Computed values

| crystal | lab value | functional | remark | result |
|---|---|---|---|---|
| cubic O3Sc2 | formation enthalpy = -1910.6 kJ/mol | DFT-r2SCAN | - | ΔH_f -3.86 eV atom⁻¹ |
| zinc-doped GaAs with a dopant concentration of 10^18.8 cm⁻³, annealed at 475 °C after growth at 600 °C, an anion share of 0.33 and a hydrogen partial pressure of 10^−1 bar | - | VASP (PBEsol with hybrid band edges) | in holes, at the solubility limit | common logarithm of the doping limit per cubic centimetre 19.14 |